{"compound": "a-In-Ga-Zn-O (In:Ga:Zn = 3:2:1) containing an H_i defect", "system": "174-atom sample no. 2", "method": "r2SCAN + transition-state theory", "remark": "a learned potential made the glass; not checked against measurements", "proton-to-deuteron diffusion coefficient ratio at 200 °C": 2.0}
{"compound": "a-In-Ga-Zn-O (In:Ga:Zn = 5:1:3) containing an H_i defect", "system": "168-atom sample no. 6", "method": "r2SCAN + transition-state theory", "remark": "a learned potential made the glass; not checked against measurements", "proton-to-deuteron diffusion coefficient ratio at 100 °C": 1.2}
{"compound": "H interstitial in an amorphous In-Mg mixed oxide (In:Mg = 5:1 by moles of metal)", "system": "145-atom sample no. 4", "method": "r2SCAN + transition-state theory", "remark": "a learned potential made the glass; not checked against measurements", "proton-to-deuteron diffusion coefficient ratio at 100 °C": 2.7, "proton-to-deuteron diffusion coefficient ratio at 200 °C": 2.2, "proton-to-deuteron diffusion coefficient ratio at 300 °C": 2.0, "proton-to-deuteron diffusion coefficient ratio at 400 °C": 1.8}
{"compound": "interstitial H in amorphous Ga-Zn oxide (Ga:Zn = 1:1)", "system": "162-atom sample no. 5", "method": "r2SCAN + transition-state theory", "remark": "a learned potential made the glass; not checked against measurements", "proton-to-deuteron diffusion coefficient ratio at 100 °C": 1.8, "proton-to-deuteron diffusion coefficient ratio at 200 °C": 1.5, "proton-to-deuteron diffusion coefficient ratio at 300 °C": 1.4, "proton-to-deuteron diffusion coefficient ratio at 400 °C": 1.4}